1. anatase TiO2 with 1 Si for Ti in 8 formula units, stress-free: r2SCAN+rVV10 (remark: this method missed its lab check; these methods wrongly put other TiO2 phases below rutile) energy relative to the rutile phase 5.3 meV per formula unit
2. 16-formula-unit anatase TiO2 cell containing 2 Dy_Ti and 1 oxygen vacancy (V_O), lowest-energy configuration found, zero stress: r2SCAN+rVV10 (remark: this method missed its lab check; the rutile cell is partly reconstructed; the rutile cell can't hold a distortion that may lower it; the anatase cell is probably only metastable; these methods wrongly put other TiO2 phases below rutile) energy relative to the rutile phase 6.1 meV per formula unit